First-principles data

r2SCAN gives a (311)-oriented surface of WN₂ (Fd-3m) (remark: may be polar) a surface energy of 1.4 J/m2.
r2SCAN gives the (100) surface of BiCuOTe (P4/nmm) a surface energy of 0.4 J/m2.
r2SCAN gives the (01-18) surface of Hf3TiN4 (R-3m) a surface energy of 1.6 J/m2.
PBEsol gives a (30-32)-oriented surface of hexagonal Pd₂Ge a surface energy of 1.5 J/m2.
r2SCAN gives a (102)-oriented surface of CaPdHg₅ (P4/mmm) a surface energy of 0.5 J/m2.
LDA predicts that the (10-11) surface of Y3GeN2 (P63/mmc) has a surface energy of 1.5 J/m2.
r²SCAN+rVV10 predicts that a (221)-oriented surface of B2 OsAl has a surface energy of 3.1 J/m2.
r²SCAN+rVV10 gives the (101) surface of Sc2AuZn (P4/mmm) a surface energy of 1.6 J/m2.